DFT results

Boltzmann equation in PET-MAD, on a structure that the potential relaxed and DFT didn't predicts that LiGe2N3 (Cmc21) (temperature: 300) has a share of the lattice thermal conductivity that is tunnelling between modes at 300 K by the Boltzmann equation in a learned potential of 0.47 %, a share of the heat-carrying phonons' scattering that is by four-phonon collisions at 300 K by the Boltzmann equation in a learned potential of 2.8 %, a free path beyond which half of the heat is carried at 300 K by the Boltzmann equation in a learned potential of 205.1 nm, a lattice thermal conductivity along a at 300 K by the Boltzmann equation in a learned potential of 39.93 W/(m K), a lattice thermal conductivity along b at 300 K by the Boltzmann equation in a learned potential of 53.23 W/(m K) and a lattice thermal conductivity along c at 300 K by the Boltzmann equation in a learned potential of 59.70 W/(m K).